Calculated properties

crystal  space group  case  method  remark  result
Cd2HgBr3I3  I-4m2, no. 119  -  PW91  doubtful  DOS within ~0.2 eV of EF 0.040 states/eV per atom
TiNbNi4Al2  P4/mmm, no. 123  -  AM05  -  DOS within ~0.2 eV of EF 0.836 states/eV per atom
rocksalt niobium carbide  -  -  DFT (LDA)  -  DOS within ~0.2 eV of EF 0.372 states/eV per atom; average Fermi velocity 7.998 10⁵ m/s
HfTi2NbN4  Pmm2, no. 25  6 GPa  DFT-PBE  -  DOS within ~0.2 eV of EF 0.392 states/eV per atom
Co7GeSi  P3m1, no. 156  -  PW91  -  DOS within ~0.2 eV of EF 1.103 states/eV per atom; spin polarization around the Fermi energy -58.39 %; maximum atom-resolved spin moment 1.584 μ_B
Co3Cu3Ni2  Pmm2, no. 25  -  LAK  -  DOS within ~0.2 eV of EF 0.599 states/eV per atom; spin polarization around the Fermi energy -56.52 %; maximum atom-resolved spin moment 1.987 μ_B
WReS3Te  P3m1, no. 156  -  PBE+D3(BJ)  -  DOS within ~0.2 eV of EF 0.446 states/eV per atom; spin polarization around the Fermi energy 5.42 %; maximum atom-resolved spin moment 0.232 μ_B
CaF2-type cobalt disilicide  -  under biaxial strain of -0.5% in the (001) plane  DFT (LDA)  -  DOS within ~0.2 eV of EF 0.330 states/eV per atom; average Fermi velocity 7.687 10⁵ m/s; strain energy 0.449 meV atom⁻¹; mean in-plane stress (negative in compression) -1.210 GPa